First-principles data

polar orthorhombic (Pca21) Hf0.5Zr0.5O2 with Lu on 12.5% of the cation sites and Ta on 12.5% of the cation sites, stress-free, one quasi-random Hf12Zr12Lu4Ta4O64 cell by r2SCAN meta-GGA (remark: not checked against measurements) → B_H 199 GPa, shear modulus (Voigt–Reuss–Hill average) 107 GPa